| crystal | space group | method | calculated smallest direct gap [eV] | experimental value |
|---|---|---|---|---|
| PbCs | P4₂/nmc | HSE06 | 1.20 | - |
| Sc₃CNF₂ | P2₁/m | HSE06 | 1.26 | - |
| Nb₄Pb₃O₁₃ | R3m | HSE06 | 3.94 | - |
| ordered Rb₀.₅K₀.₅O | Pmmn | r2SCAN | 2.59 | - |
| HgSrO₂ | C2/c | HSE06 | 4.17 | - |
| Na6Si2O7 | P1 | HSE06 | 5.04 | - |
| B2 potassium iodide | - | HSE06 | 4.70 | KI (rocksalt, Fm-3m): band gap = 6.0 eV |
| half-Heusler TiPtSn | F-43m | HSE06 | 2.21 | - |